A surface Zr atom (bonded to 6 O, and to Cl of the adsorbate; 1.5 Å below the adsorbate-free surface's top heavy atom; one of 2 alike) beside intact adsorbed HfCp2Cl2 on hydroxylated (-111) surface of monoclinic ZrO₂ with 4.5 bridging OH groups per nm² (surface coverage 0.75 nm⁻²) was studied in r²SCAN ΔSCF on r²SCAN+rVV10 geometries (remark: its lab check passed, but had no case like this; partly dissociated, with a bond stretched by over 18%; its calibration, in a metal, may not carry over; at best metastable, as a reacted form is lower; a bond of the surface opens; less sure for a transition metal in a compound), where its Zr 3d5/2 binding energy (referenced to the vacuum level of the adsorbate-free surface, calibrated to one measured line) equals 186.20 eV.